{"compound": "MoCa5N5", "space_group": "Pbcm", "method": "r²SCAN", "net spin moment [μB per atom]": 0.00}
{"compound": "MgBeSn2As4", "space_group": "I-4", "system": "Mg vacancy", "method": "DD-RSH-CAM", "(0/2-) CTL above the VBM [eV]": 0.72, "(0/2-) CTL below the CBM [eV]": 0.62}
{"compound": "Ti2PbO6", "space_group": "C2/m", "system": "Ti_i defect, equilibrated with the crystal's decomposition phases", "method": "r²SCAN with HSE06 band edges", "remark": "further charges may be stable", "formation energy for EF in the middle of the band gap [eV]": -0.62}
{"compound": "Ni14FeW", "space_group": "P4/mmm", "method": "r²SCAN + spin-orbit coupling", "W orbital moment for magnetization along the c axis [μ_B]": 0.033, "Fe orbital moment for magnetization along the c axis [μ_B]": 0.054, "local orbital moment on W for spin quantisation along the a axis [μ_B]": 0.019, "local orbital moment on Fe for spin quantisation along the a axis [μ_B]": 0.054}
{"compound": "Pnma PtSi(101) on Pnma BiF3(101)", "method": "r²SCAN+rVV10 with HSE06 band edges", "remark": "this method failed a lab check: a barrier's change between two metals on one substrate", "electron barrier height [eV]": 1.57}
{"compound": "NaGaO2", "space_group": "Pna21", "system": "interstitial Ga", "method": "HSE", "(3+/1+) CTL above the VBM [eV]": 2.76, "(3+/1+) CTL below the CBM [eV]": 1.89}
{"compound": "BaSr4Ir", "space_group": "C2/c", "system": "193Ir Mössbauer spectrum", "method": "r²SCAN", "Ir quadrupole splitting [mm/s]": 0.78, "Vzz(Ir) [×10²¹ V/m²]": 4.79, "Ir-site field-gradient asymmetry parameter": 0.56}
{"compound": "Co62Zr16B22 metallic glass (at.%)", "method": "r²SCAN", "remark": "a learned potential made the glass; the density missed its lab check", "mean coordination by solid-angle shells": 11.780, "mean bond length by solid-angle shells [Å]": 2.505}